Computed values

At the DFT-PBEsol level, N substituting for O in rock-salt ZnO [Fm-3m] (25% N) shows a calculated HOMO-LUMO gap of 0.000 eV.

At the DFT-PBEsol level, a neutral As vacancy (site 1 of 5) in InAl7PAs7 [Cm] (32-atom cell) shows a calculated HOMO-LUMO gap of 0.000 eV.

At the DFT-r2SCAN level, Cu substituting for Ga (4-fold site) in β-Ga2O3 [C2/m] (1 in 12) shows a calculated HOMO-LUMO gap of 0.311 eV.

At the TASK level, a bismuth atom occupying a platinum lattice site (Bi_Pt) in half-Heusler TiPtGe [F-43m, cubic] (25% Bi) (remark: doubtful: the moment doesn't fit the electron count, so bands are partly filled on this k-mesh) shows a calculated HOMO-LUMO gap of 0.000 eV.

According to DFT-r2SCAN, a tin atom occupying an indium lattice site (Sn_In) (site 5 of 5) in In5GaNAs5 [P1, triclinic] (1 in 10) has a calculated HOMO-LUMO gap of 0.000 eV.

At the rVV10 level, a rhenium atom occupying a hafnium lattice site (Re_Hf) in 1T-HfSe2 (1 in 18) shows a calculated HOMO-LUMO gap of 0.174 eV.

According to DFT-HSE06, a nitrogen atom occupying a phosphorus lattice site (N_P) (next to 4 In) in In2Ga5P3Sb4 [Cm, monoclinic] (1 in 9) has a calculated HOMO-LUMO gap of 0.000 eV.

At the DFT (LDA) level, a copper atom occupying a silicon lattice site (Cu_Si) in hexagonal CrSi2 (1 in 18) (remark: doubtful: the moment doesn't fit the electron count, so bands are partly filled on this k-mesh) shows a calculated HOMO-LUMO gap of 0.000 eV.